1. bare Ru(0001) slab, full inhibitor layer of 1,3-dimethylimidazol-2-ylidene (bound by IMe → C5H7N2* + ½ H2), 1.57 nm² cell, 3.8 molecules per nm²: r²SCAN+rVV10 average length of the C–Ru bonds anchoring the molecules to the surface 2.13 angstrom, mean Q_Bader of a molecule's largest adsorbed fragment -0.36 e, shift in the slab cell's dipole moment on inhibitor coverage, relative to the uninhibited surface (positive end towards vacuum counted as positive) 2.73 e Å